First-principles data

| Formula | Case | Theory | Remark | Mean ICOHP of the intact back bonds to Ir, O before the modification (surface Ir bonded to 1 Cl of the added atoms) [eV] | Mean ICOHP of the intact back bonds to Ir, O after the modification (surface Ir bonded to 1 Cl of the added atoms) [eV] |
|---|---|---|---|---|---|
| Ir(111), with a quarter layer of O in fcc hollows (2×2), after adsorbing 15.7 Cl per nm² | surface unit cell of 1.02 nm² | r2SCAN+rVV10 | a rebuilt layer, which a real surface needn't reach; from a provisional projection | -1.49 | -1.59 |